DFT results

Calculations on monoclinic Ta2NbN3 (No. 8) ((001) biaxial strain, ε∥ = -2.4%, ε⊥ = 0) with DFT-PBE yield a density of states within about 0.2 eV of the Fermi level of 0.053 states/eV per atom, an energy relative to the unstrained cell of 34.46 meV/atom and a mean in-plane stress, positive in tension of -22.03 GPa. With DFT-PBE, we obtain for orthorhombic CoNiCu (No. 44) a density of states within about 0.2 eV of the Fermi level of 1.139 states/eV per atom, a mean Fermi velocity of 2.388 10⁵ m/s, a spin polarisation near the Fermi level of -73.30 % and a largest spin moment on one atom of 1.661 μB. With SevenNet-l3i5 (machine-learned potential), we obtain for a two-dimensional crystal of PdTiMoSe6 (+1.2% in-plane biaxial strain) an energy relative to the unstrained cell of 1.687 meV/atom and a mean in-plane stress, positive in tension of 0.633 N/m. With SCAN, we obtain for tetragonal Pb4SnS3Te2 (No. 107) (+1.5% equibiaxial strain in (001)) a calculated smallest direct gap of 0.226 eV.